First-principles data

Ag3UCl8 in C222 was studied in r²SCAN+U, where its theoretical least direct gap equals 1.31 eV and its theoretical band gap with spin-orbit coupling equals 1.20 eV.
tetragonal CeAg2UO2Se2 in #99 was studied in DFT (r2SCAN), where its site moments (Ce) equals 0.97 μB, its site moments (U) equals 2.20 μB and its site moments (O) equals -0.03 μB.
Within DFT (r2SCAN), tetragonal Hf2VRh in #123 is found to have a log moment slope with log volume of 1.54 and a hydrostatic bulk modulus of 144 GPa.
Within r²SCAN+U, Ca2TiMoO6 in P21/c is found to have an energy of formation of -3.04 eV/atom.
Within DFT (r2SCAN), monoclinic Ta6W2Mo in #12 is found to have a unscreened plasma energy of free electrons of 6.32 eV, a least unscreened plasma energy over polarisations of 5.44 eV, a lowest plasmon of 23.33 eV, a plasmonic quality −ε1/ε2 at 633 nm of 0.04, a sunlight absorbed by an opaque piece of 35 % and a daylight through a 10 nm film of 23 %.
orthorhombic Sc2ZrAu4Zn2 in #38 was studied in DFT (r2SCAN), where its electrons per atom (filled shells, Sc 3d) equals 1.9, its band centre from the Fermi level (filled shells, Sc 3d) equals -2.23 eV, its electrons per atom (filled shells, Zr 4d) equals 3.3, its band centre from the Fermi level (filled shells, Zr 4d) equals -2.38 eV, its electrons per atom (filled shells, Au 5d) equals 9.6 and its band centre from the Fermi level (filled shells, Au 5d) equals -5.22 eV.
hexagonal Ba4Mg3H14 in #189 was studied in DFT (r2SCAN), where its field gradient Vzz (Mg) equals -0.92 ×10²¹ V/m², its field gradient's asymmetry (Mg) equals 0.40, its quadrupole coupling size (Mg) equals 4.43 MHz and its highest NQR line (Mg) equals 1.29 MHz.
monoclinic LaMg9Rh3 in #12 was studied in DFT (r2SCAN), where its width of hyperbolic range equals 0.00 eV and its mean interband ε2 from 800 to 2500 nm equals 47.